| formula | space group | case | method | average outward displacement of the defect's nearest neighbors [Å] | max. displacement of host atoms [Å] |
|---|---|---|---|---|---|
| NaSr2Ta3O9 | P-3m1 | neutral Sr-on-Ta antisite (site 1 of 2), 45-atom cell | DFT-r2SCAN | 0.238 | 0.466 |
| YTiGe | I4/mmm | neutral V_Ge, 30 atoms per supercell | DFT-r2SCAN | 0.017 | 0.043 |
| WTi5C4Si2 | P3m1 | neutral V_Ti (site 3 of 5), 48 atoms per supercell | DFT-r2SCAN | 0.059 | 0.140 |
| In2Al5Sb7 | I-4m2 | neutral Sb vacancy (site 4 of 4), 28-atom cell | DFT-PBEsol | -0.227 | 1.229 |